When the (100) wurtzite-derived Mg₂SbN₃ surface (top layer Mg, then N, from the bulk band edges) is calculated with HSE, the ionisation energy is 5.51 eV.
When the (103) EuRh₂P₂ surface (space group I4/mmm) (top layer Rh, then P) is calculated with r²SCAN, the perpendicular relaxation of the outermost rhodium atoms away from the slab's central plane is -0.35 angstrom.
We ran DD-RSH-CAM on Sb-site Sn in Sb₂(SO₄)₃ (space group P2₁/c) (Wyckoff position 4e at (0.12, 0.2, 0.44)) and found that its ε(+/-) − Ev is 2.92 eV and its Ec − ε(+/-) is 4.30 eV.
When the (100) MnS₂ surface (space group Pnnm) (top layer S, then Mn) is calculated with r²SCAN, the work function φ is 6.40 eV.